Computed values

Within optB86b-vdW, tetragonal SnAu2MgCa [No. 119] is found to have a volume of 22.9 Å^3/atom.